DFT results

At the B3LYP-D4/C-PCM level, the second transition state in the aqueous oxidation of the Si-Sb bond of SiF3-SbH2 (a cluster model of antimony-doped silicon) by peracetic acid (3 further explicit waters, etchant at 1 mol/L, multistep oxidation; at this point: Si-O forms, Sb-O forms, Si-Sb breaks, O-O breaks and H transfer) shows a Si–Sb_LG distance (LG: leaving group) of 2.691 Å, an absolute value of the imaginary frequency of 434 cm⁻¹, an interatomic distance r(Si-O) for the developing bond of 2.812 Å and an angle between the incoming and leaving groups at the reaction center of 110 degrees.